r2SCAN predicts that the S_Si substitutional defect at the (131) twin boundary in C54-type TiSi2 (one solute atom per 0.73 nm², with a the shortest axis and c the longest) (remark: not checked against measurements) has a segregation energy at the most stable site, relative to a substitutional site in bulk TiSi2 (negative = favorable segregation) of -0.26 eV.